Compound, Space group, System, Functional, Remark, Result
InGa5P2Sb4, P3m1, +1.5% biaxial strain in the (0001) plane, DFT (LDA), -, calculated band gap Eg 0.00 eV
tetragonal RhCs₂F₅, #123, -, WC, doubtful: it includes the strain energy of another functional's geometry, heat of formation -2.40 eV atom⁻¹